Task: estimate the r²SCAN result for WRh₆Zn₅ (space group Cmmm, No. 65).
Answer: V/N 13.6 Å³ per atom